Simulation summary

Q: What does ωB97M-V//ωB97X-D3(BJ) give for gaseous InH(OH2) (name: aquahydridoindium)?
A: The cation relaxation energy (E_relaxed − E_neutral geometry) is -0.48 eV.

Q: What does r2SCAN meta-GGA give for an O atom (bonded to 3 In and 1 Ga; 3.35 Å from the defect) at an O vacancy (charge +2; the missing O was bonded to 3 In; nearest metals In at 2.3 Å, In at 2.6 Å, In at 2.7 Å, Ga at 2.8 Å and Ga at 3.1 Å) in a-InGaZnO4 cooled at a rate of 3 × 10¹² K/s (remark: such values missed their lab check; a learned potential made the glass)?
A: The C_Q (e²qQ/h) of ¹⁷O is 4.05 MHz and the EFG asymmetry parameter η is 0.37.

Q: What does optB88-vdW//rev-vdW-DF2 give for the reaction cyclo[C(CH)CCCCHCH]* + O* → cyclo[C(C)CCCCHCH]* + OH* on Ru(10-15) (remark: not checked against measurements)?
A: The reaction energy at infinite separation of the adsorbed species is 0.44 eV.

Q: What does r2SCAN+rVV10 give for the reaction Y* + AlCl3(g) → [1 Al in Y's place]* + YCl3(g) at a top Y atom (originally bonded to 5 O) on bare (111) facet of bixbyite-structured Y2O3 (surface unit cell of 1.94 nm²) (remark: not checked against measurements)?
A: The ΔE_conv is 0.62 eV.

Q: What does vdW-DF2 give for atomic Br adsorbed on bare cubic TaN(100), distorted (surface coverage 0.65 /nm²) (remark: the thin slab distorts; the surface is metastable, as it has a lower form)?
A: The d_min(Br_ads-Ta_surf) is 2.62 Å.

Task: estimate the r2SCAN meta-GGA result for a trivalent silicon defect bonded to three Si atoms near the interface of HfO2/SiO2 on Si(001) (0.4 Å into the Si from interface 1, the upper (001) face of Si against SiO2, total charge +1, reaction: Si-H + H in a bond of the channel → bare Si + H2) (remark: one path at one site in one model; the same calculation in HSE06 missed its lab check).
Answer: IS energy vs. isolated DB⁰ + H2(g) + h⁺ at the Si VBM -0.17 eV, transition-state energy ETS referenced to an isolated neutral DB, H2(g) and a hole at the silicon valence band edge 0.70 eV and final-state energy relative to the isolated neutral dangling bond, gas-phase H2 and a hole at the Si VBM 0.16 eV

Task: estimate the PBEsol + transition-state theory with r2SCAN vibrations result for interstitial Zr in ZrSi [Cmcm] (remark: the same calculation in r2SCAN missed its lab check on diffusion in compounds; its lowest form is Zr on Si's site plus Si interstitial; a lower path may exist).
Answer: base-10 logarithm of the b-axis defect diffusivity in cm²/s at 300 °C -15.0

Task: estimate the transition-state theory on HSE06-D3(BJ)//r2SCAN+rVV10 result for MoCl5 adsorbed on a full inhibitor layer of pinacolborane (bound by HBpin + H* → BC6H12O2* + H2; 2.8 per nm²) on amorphous SiO2 with 4.1 OH per nm² (1.45 nm² cell) (remark: not checked against measurements; one patch of a glass that a learned potential made; the reference layer relaxed to a lower form; the slab has a lower form; with estimated vibrations).
Answer: Ea(molecular desorption, 400 °C) in the Arrhenius rate law 0.61 eV, log10(k_des/s⁻¹) for molecular desorption at 250 °C 10.7, log10(k_des/s⁻¹) for molecular desorption at 400 °C 12.0 and log10(k_des/s⁻¹) for molecular desorption at 550 °C 12.8

Task: estimate the HSE06 hybrid DFT result for V_O near the interface of orthorhombic Hf0.5Zr0.5O2 with its (100) face on amorphous SiO2 (1.8 Å into the orthorhombic Hf0.5Zr0.5O2 layer from interface 1, coordinated by 2 Hf plus 1 Zr) (remark: one site in one model; one charge is only metastable; the defect moves or rebonds away from this site; this method missed its lab check).
Answer: (+2/+1) charge transition level above the VBM of orthorhombic Hf0.5Zr0.5O2 5.91 eV, transition level below conduction band of orthorhombic Hf0.5Zr0.5O2 (+2/+1) -0.34 eV, ε(+2/+1) − E_VBM, a-SiO2 6.50 eV and Ec − E(+2/+1), amorphous SiO2 0.98 eV

Q: What does HSE06 on r2SCAN+rVV10 geometries give for wurtzite AlN with Ca on 8.33% of the cation sites and Si on 8.33% of the cation sites ((0001) film at -1% biaxial strain, one quasi-random Al40Ca4Si4N48 cell, lowest unconstrained path found for polarization reversal in 48 formula units)?
A: The computed band gap Eg (at the transition state) is 4.24 eV.

Task: estimate the RPBE result for the exchange of a solute Si atom with a neighboring Al vacancy in aluminum [No. 225] (hop length 2.83 Å, hop vector (0, 0.5, 0.5) in units of the lattice vectors a, b, c) (remark: not checked against measurements).
Answer: migration barrier 0.50 eV

Q: What does DFT (PBEsol) give for titanium monosulfide [No. 187] (r2SCAN-relaxed structure)?
A: The ballistic-limit conductance per cross-sectional area, current crossing the (0001) plane is 0.0947 ×10¹⁵ S/m², the ballistic-limit conductance per cross-sectional area, current crossing the (10-10) plane is 0.0828 ×10¹⁵ S/m², the ballistic-limit conductance per cross-sectional area, current crossing the (11-20) plane is 0.0838 ×10¹⁵ S/m² and the ballistic-limit conductance per cross-sectional area, current crossing the (10-11) plane is 0.0955 ×10¹⁵ S/m².